First-principles data

tetragonal Sr$_2$ZrNbO$_6$ (P4/mmm, tetragonal)
functional: LDA
energy of formation: -3.55 eV per atom